- H-Si(110) surface with each top Si atom singly terminated, etch step (*Si)(*SiH)SiF2 + HF(g) + NH3(g) → (*Si)SiF3 + *SiH2 + NH3(g) (HF breaking the Si-Si chain bond, with NH3 as the proton's relay; once the site has reacted with 1 HF), 1.25 nm² surface cell: rev-vdW-DF2//r2SCAN+rVV10 (remark: r2SCAN+rVV10 missed its lab check on barriers) activation barrier (from an intermediate) 0.84 eV, barrier height relative to the separated reactants -0.09 eV, reverse barrier from the adsorbed products 0.83 eV, overall energy barrier (largest increase from any state to a subsequent one, including desorption) 0.87 eV
- otherwise clean GaN(112̄0) surface, reaction NH3(g) + CH3* → NH2* + CH4(g) (exchange with a surface group; the molecule's H atom bonds to the surface group's C atom, and the rest of the molecule stays on the surface) at a surface Ga atom, neighbouring N site occupied by H, cell area 1.14 nm²: HSE06-D3(BJ)//r2SCAN+rVV10 (remark: not checked against measurements; the products lie above the transition state; the saddle covers only part of the step) E_a (relative to the adsorbed state) 1.87 eV, transition state energy with respect to the isolated reactants 0.09 eV, overall energy barrier including desorption (largest rise from any state to a later one) 2.09 eV
- otherwise clean Si(001)-2×1 with one Ge atom at the nearest like top-layer site not bonded to the site, reaction PH2* → PH* + H* (decomposition of an adsorbed fragment; the group's H moves to a surface Si atom that is two bonds from its site, and its P atom bonds to a surface Ge atom that is two bonds from its site) at the two atoms of one dimer (Si-PH2 and Si-H), 2.36 nm² surface cell: rev-vdW-DF2//r2SCAN+rVV10 (remark: r2SCAN+rVV10 missed its lab check on barriers; a bare dimer is flat rather than buckled in some state; a spin crossing wasn't calculated) E_a 0.98 eV
- α-cristobalite SiO2(101) with 4.9 single silanols per nm², reaction O-SiH(NMe2)2* → O-SiH2(NMe2)* + MeN=CH2 (β-hydride elimination; following O-H* + SiH(NMe2)3 → O-SiH(NMe2)2* + HNMe2; the grafted Si is bonded to one O of the surface), 1.63 nm² cell: HSE06-D3(BJ)//r2SCAN+rVV10 (remark: not checked against measurements; a lower path may exist) E_a 3.12 eV, reverse barrier from the adsorbed products 1.47 eV
- amorphous HfO2 with 6.7 OH per nm², reaction Hf(NEtMe)4 → HfC12H32N4(H)* (in which the surface's O-H bond parts, with what it took from the surface in brackets; Hf(NEtMe)4 = tetrakis(ethylmethylamido)hafnium) at a full inhibitor layer of acetic acid (bound by AcOH + OH* → C2H3O2* + H2O; 6.7 per nm²), less one molecule per cell,, 1.19 nm² cell: rev-vdW-DF2//r2SCAN+rVV10 (remark: not checked against measurements; crowded by its periodic images; one patch of a glass that a learned potential made) activation energy E_a referenced to the adsorbed state 0.93 eV
- W(110) (clean surface), reaction C5H13O2Si* + H2O → C5H14O2Si + OH* at a full inhibitor layer of trimethoxy(propyl)silane (bound by Si(nPr)(OMe)3 → SiC5H13O2* + CH2O* + ½ H2; 2.0 per nm²), 1.48 nm² supercell: rev-vdW-DF2//r2SCAN+rVV10 (remark: r2SCAN+rVV10 missed its lab check on layers' densities and losses; a higher saddle may lie on the way; the reference surface relaxed to a lower form) activation energy E_a referenced to the adsorbed state 0.31 eV, TS energy relative to separated reactants 0.01 eV
- bare TiN(100), reaction RuCp2 → C10H9Ru* + H* (by C-H scission, with the H going to the surface's N; RuCp2 = bis(cyclopentadienyl)ruthenium), 1.16 nm² cell: optB88-vdW//r2SCAN+rVV10 (remark: r2SCAN+rVV10 missed its lab check on barriers) activation energy E_a referenced to the adsorbed state 1.06 eV, TS energy relative to separated reactants 0.31 eV
- H-covered 4H-SiC(0001̄), reaction CH3(g) + H* → CH4(g) (abstraction by a radical) at a surface C atom, 0.98 nm² surface cell: r2SCAN+rVV10 (remark: this method missed its lab check on barriers) E_a (relative to the adsorbed state) 0.30 eV, transition state energy with respect to the isolated reactants 0.20 eV, reverse barrier from the adsorbed products 0.60 eV, overall energy barrier including desorption (largest rise from any state to a later one) 0.30 eV
- hydroxylated α-Al2O3(0001), with 15.3 bridging OH per nm², reaction O-H* + Hf(NEtMe)4 → O-Hf(NEtMe)3* + HNEtMe (first ligand exchange), 1.37 nm² cell: ωB97M-V//r2SCAN+rVV10 (remark: r2SCAN+rVV10 missed its lab check on barriers) E_a (relative to the adsorbed state) 0.51 eV, transition state energy with respect to the isolated reactants -0.84 eV, reverse barrier from the adsorbed products 0.04 eV
- N-adatom 2×2 surface of AlN(0001), covered with H, reaction AlCl3(g) + H* → AlCl2* + HCl(g) (exchange with a surface group; the molecule's Cl atom bonds to the surface group's H atom, and the rest of the molecule stays on the surface) at a surface N adatom, 1.00 nm² surface cell: r2SCAN+rVV10 (remark: not checked against measurements; no saddle was found) E_a (relative to the adsorbed state) 2.07 eV
- amorphous Si₃N₄ with 4.3 × 10¹⁴ F/cm² and 4.3 × 10¹⁴ NH/cm², etch step (*N)3SiF + HF(g) + H2O(g) → (*N)2SiF2 + *NH + H2O(g) (HF breaking the Si-N back bond, with H2O as the proton's relay), Si center, neighbors before reaction F (1.58 Å), N (1.73 Å), N (1.77 Å) and N (1.80 Å), scission of the 1.77 Å bond, 1.16 nm² cell: HSE06-D3(BJ)//r2SCAN+rVV10 (remark: r2SCAN+rVV10 missed its lab check on barriers; its edge-sharing tetrahedra may be unusually reactive; one patch of a glass that a learned potential made; one site of one small amorphous model; the surface is metastable, as it has a lower form) forward barrier from the adsorbed state 1.31 eV, barrier height relative to the separated reactants 0.15 eV, reverse barrier from the adsorbed products 1.27 eV
- Cl-covered Si0.75Ge0.25(001)-2×1, strained to the lattice of Si (−1.0%), reaction H2(g) + Cl* → H* + HCl(g) (exchange with a surface group; the two bonds swap partners) at a surface Si atom, 2.36 nm² cell: RPBE//r2SCAN+rVV10 (remark: not checked against measurements; one random arrangement of the alloy) E_a (relative to the adsorbed state) 2.32 eV, transition state energy with respect to the isolated reactants 2.33 eV, reverse barrier from the adsorbed products 1.82 eV